Calculated properties

## the gas-phase ion-pair formation e⁻ + Zr(MeCp)Me(OMe) → Zr(MeCp)Me⁺ + OCH3⁻ + e⁻
ωB97M-V//ωB97X-D3(BJ) results
remark: not checked against measurements
thermochemical onset at 0 K: 9.27 eV

## EtSH adsorbed on Si(100)-(2×1), with one Cl on each dimer atom, coverage 0.85 per nm², intact
r2SCAN+rVV10 results
Q$_{Bader}$(adsorbate), net: 0.01 e
vacuum level shift ΔE$_{vac}$ due to adsorption: -0.03 eV

## titanium monosilicide (space group Pnma), random substitution of silicon by titanium, 3.1 defects per 100 lattice sites, i.e. 6% of the Si sublattice
PBEsol results
typical spacing from one silicon atom to the closest other silicon atom: 2.39 Å
typical separation of Si from its nearest Ti neighbour: 2.54 Å
typical spacing from one titanium atom to the closest other titanium atom: 3.08 Å

## Si at the Σ5 (001) twist grain boundary in fcc Ir, solute coverage of one atom per 0.74 nm²
r2SCAN results
remark: this method missed its lab check
segregation energy at the most stable site, relative to a substitutional site in bulk Ir (negative = favorable segregation): -0.76 eV